Calculated properties

Ti(NH2)Br4(ads) on TiN(100) with N/Ti termination by rev-vdW-DF2 -> minimum adsorbate–surface Ti–N distance 2.15 angstrom, shortest bond between an Ti atom of the adsorbate and an Ti atom of the surface 3.08 angstrom, minimum adsorbate–surface Br–Ti distance 2.60 angstrom, minimum adsorbate–surface N–Ti distance 2.11 angstrom, max. Ti-Br bond length (adsorbate) 2.62 angstrom, d_Ti–N of the adsorbed species 2.08 angstrom